{"compound": "an extra In atom in amorphous LaAlO3", "system": "charge +1, Fermi level at mid-gap, mean over cells' lowest sites", "method": "HSE06 on r2SCAN geometries", "remark": "not checked against measurements; a learned potential made the glass", "E_sol (ref. free In atom) [eV]": -1.06}
{"compound": "IrAl", "space_group": "No. 221", "system": "Sb diffusing by the vacancy mechanism, Al-site substitutional–vacancy pair, vacancy also on the Al site", "method": "DFT (r2SCAN)", "remark": "this method missed its lab check; the ideal crystal is unstable in this method; may not be converged with the cell's size; an upper bound", "diffusion activation energy at constant vacancy concentration [eV]": 1.40}
{"compound": "a-In–Ga–Zn–O with cation ratio In:Ga:Zn = 2:1:2", "system": "Zn atom (bonded to 4 O; 2.31 Å from the defect) at an O vacancy holding one H (charge -1; as H on metal; the missing O was bonded to 2 In and 1 Ga; nearest metals Ga at 1.6 Å, In at 1.6 Å, In at 2.8 Å, Ga at 3.2 Å and Zn at 3.5 Å)", "method": "LAK on r2SCAN geometries", "remark": "such values missed their lab check; a learned potential made the glass; it may ionize in a larger cell; metals trap two of the electrons, and in HSE06 such forms are almost never as stable as charge +1", "QCC C_Q for Zn-67 [MHz]": -12.8}
{"compound": "CH3CH2I* dissociation to CH2CH2I* + H* on (CH3)3CN/Mo(110) with 2.9 (CH3)3CN species/nm²", "system": "simulation cell of 1.75 nm² in the surface plane", "method": "r2SCAN+rVV10//rev-vdW-DF2", "remark": "the same calculation in rev-vdW-DF2 missed its lab check on clean surfaces' barriers; the barrier may be too high, as the path starts above the reactants' lowest state; the path may rise further; any barrier to entering the layer is left out; only an estimate, as no saddle converged; further bonds break past the saddle", "ETS relative to the gas-phase reactant [eV]": -0.38}
{"compound": "vacancy-compensated Zn-doped Hf0.5Zr0.5O2 (monoclinic, P21/c) with 3.12% Zn on cation sites and 1.56% vacancies on O sites", "system": "in-plane lattice fixed to the polar phase's (111) plane at +2% biaxial strain, most stable orientation of this phase, one Zr16Hf15ZnO63 special quasirandom structure", "method": "r2SCAN+rVV10", "mean Bader net atomic charge on zinc [e]": 1.37, "mean Bader net atomic charge on hafnium [e]": 2.72, "mean Bader net atomic charge on zirconium [e]": 2.68, "mean Bader net atomic charge on oxygen [e]": -1.35}
{"compound": "hydroxylated α-Al2O3(0001), with 15.3 bridging OH per nm²", "system": "Br atom (in AlBr; bonded to Al) of the adsorbed product of the step O-H* + O-AlBr2* → (O)2AlBr* + HBr (earlier: AlBr3 monomer binds at O-H and loses Br as HBr), coverage 0.73 per nm²", "method": "HSE06 ΔSCF on r2SCAN+rVV10 geometries", "remark": "its lab check passed, but had no case like this; the product may have lower forms", "Br 3d5/2 binding energy (referenced to the vacuum level of the adsorbate-free surface, calibrated to one measured line) [eV]": 73.23}
{"compound": "InSb:Bi (F-43m, N_Bi = 4.5×10²⁰ cm⁻³, 3.12% of Sb sites)", "system": "neutral dopants in a periodic supercell, lattice constants fixed at the undoped r2SCAN+rVV10 values, without SOC", "method": "HSE06 on r2SCAN geometries", "remark": "not checked against measurements", "conduction-band velocity normalised to the undoped value, after correction for supercell folding, at the energy to which one electron per dopant would fill the band": 1.01, "Bloch spectral weight of the unfolded CB where EF would lie if each dopant donated one electron [%]": 99, "site-projected CB weight on Bi (at the filling level for 1 electron/dopant) [%]": 1.6, "projected weight of the undoped conduction band on the atom to be replaced, at the level one electron per dopant would reach [%]": 1.5}
{"compound": "bare cubic TaN(100), distorted", "system": "surface Ta atom (bonded to 5 N, and to N of the adsorbate; 0.3 Å below the adsorbate-free surface's top heavy atom; Ta-N 2.21 to 2.48 Å, Ta-adsorbate N 1.99 Å; one of 2 alike) beside reacted W(NtBu)2(NMe2)2 (split into C10H24N3W (on N and Ta) and C2H6N (on Ta)), coverage 0.65 per nm²", "method": "r2SCAN ΔSCF on r2SCAN+rVV10 geometries", "remark": "its lab check passed, but had no case like this; the thin slab distorts; the surface is metastable, as it has a lower form; the slab is probably too thin, so it may be 0.4 eV off; its calibration, in a metal, may not carry over; other products may be lower", "BE(Ta 4f7/2) relative to the Fermi edge with single-line experimental calibration [eV]": 24.15}